DFT results

According to PBEsol, Zr substituting for Sc in ScPtNiSn (F-43m) (1 in 8) has a density of states within about 0.4 eV of the Fermi energy of 0.592 states/eV per atom.
At the r2SCAN level, Fr5Br4I(100) (Immm, No. 71) (10.5 Å slab) shows a conduction band minimum below the vacuum level of 1.42 eV.
According to PET-MAD-S 1.6 (machine-learned potential), TaRuCu2 (I4/mmm) has a K_0 of 189 GPa.
According to r2SCAN+rVV10, scandium at the zinc position (Sc_{Zn}) in wurtz-stannite copper zinc silicon sulfide (1/4 substitution) has a total spin moment per cell of 1 μB and a largest atomic spin magnetic moment of 0.514 μB.
According to HSE06, the (001) surface of FeAl (Imma) (12.3 Å film) (remark: doubtful: the cells may be in different spin or electronic states, so their differences needn't come from the stated change) has a density of states within about 0.2 eV of the Fermi energy of 0.218 states/eV per atom, a spin polarization near the Fermi level of -1.74 % and a largest atomic spin magnetic moment of 2.996 μB.
According to PBEsol, Al2Si2SO5 (Cm) has an enthalpy of formation of -2.38 eV atom⁻¹.
At the r2SCAN+D3(BJ) level, the neutral tungsten vacancy (V_{W}) (site 1 of 3) in W3TaS5Se3 (P3m1, No. 156) (36 atoms/cell) shows an average outward movement of the atoms coordinating the defect site of 0.141 angstrom and a maximum change in position of a host atom of 0.338 angstrom.
According to r2SCAN+SOC, GaInSc4N2(11-20) (P-6m2, No. 187) (6.4 Å slab) has a calculated band-gap energy of 0.00 eV.